Ba2ZrTiO6 (space group P4/mmm) was studied in GW (G0W0@PBE), where its calculated smallest direct gap equals 3.328 eV. Within TASK, Ca2ZrSnO6 (space group P4/mmm) is found to have a calculated smallest direct gap of 4.791 eV.